optB88-vdW gives a (001) slab of yttrium zinc silicide (Y3Zn2Si4) (space group C2/m) (15.7 Å thick) a computed band gap of 0.00 eV.